Crystal	System	Theory	Remark	Result
a free-standing (100) film of 4 cation layers cut from α-PbO2-type (Pbcn) SnO2	indexed on a 4.7 × 5.7 × 5.2 Å cell, bare	r2SCAN+rVV10	not checked against measurements	mean surface M–(μ_2-O) bond distance 1.98 Å; mean QTAIM charge of surface O with 2 nearest-neighbour cations -1.15 e; mean surface M–(μ_3-O) bond distance 2.04 Å; mean QTAIM charge of surface O with 3 nearest-neighbour cations -1.29 e
polar o-phase (Pca21) HfO2 (101) film with 12 layers of metal ions and vacuum on both sides	P ∥ c, 1×2 cell, 1 O²⁻ moved (P− face → P+ face) per 73 Å²	r2SCAN+rVV10	not checked against measurements	average metal–oxygen bond distance for O bonded to 2 cations at the negatively poled surface 2.02 Å; average Bader charge of O bonded to 2 cations at the negative polar face -1.28 e; average metal–oxygen bond distance for O bonded to 3 cations at the negatively poled surface 2.12 Å; average Bader charge of O bonded to 3 cations at the negative polar face -1.31 e
a free-standing (001) film of 3 cation layers cut from polar orthorhombic (Pca21) ZrO2	polar axis c, with 1 × (OH⁻ added on the positive face and H⁺ added on the negative face) per 27 Å² cell	r2SCAN+rVV10	not checked against measurements	mean d(M–O_2c) at the P⁺ surface 2.01 Å; mean Bader charge qB of μ_2-O at the surface on the positive side of the polarization -1.29 e; mean d(M–O_4c) at the P⁺ surface 2.25 Å; mean Bader charge qB of μ_4-O at the surface on the positive side of the polarization -1.36 e; average cation–OH bond length for 2-fold coordinated OH on the positive polar surface 2.24 Å; average Bader charge of OH coordinated to 2 cations on the positively polarized surface -0.71 e
polar o-phase (Pca21) Hf0.5Zr0.5O2 (001) film with 6 layers of metal ions and vacuum on both sides	polar axis along c, alternating Hf and Zr planes, 2 H2O adsorbed on each surface and 1 H⁺ transferred from the positive to the negative surface per 26 Å² cell	r2SCAN+rVV10	not checked against measurements	mean d(M–O_2c) at the P⁺ surface 2.02 Å; mean Bader charge qB of μ_2-O at the surface on the positive side of the polarization -1.30 e; average cation–OH bond length for 2-fold coordinated OH on the positive polar surface 2.17 Å; average Bader charge of OH coordinated to 2 cations on the positively polarized surface -0.68 e
a free-standing (101) film of 3 cation layers cut from anatase (I41/amd) TiO2	bare	r2SCAN+rVV10	not checked against measurements	mean surface M–(μ_2-O) bond distance 1.83 Å; mean QTAIM charge of surface O with 2 nearest-neighbour cations -1.03 e; mean surface M–(μ_3-O) bond distance 1.97 Å; mean QTAIM charge of surface O with 3 nearest-neighbour cations -1.21 e